{"formula": "Cs2Sc4O7", "sg": "P21/c", "case": "(010) surface", "xc": "r2SCAN+rVV10", "surface formation energy [J/m2]": 0.31}
{"formula": "Ba2Ni2CuN2", "sg": "Cmce", "xc": "r²SCAN", "maximum atomic magnetic moment μ_max [μB]": 0.48, "magnetisation μ_0M [T]": 0.00, "absolute spin polarisation at the Fermi level [%]": 0.00, "lowest energy among non-FM spin configurations, referenced to FM [meV per magnetic atom]": -7}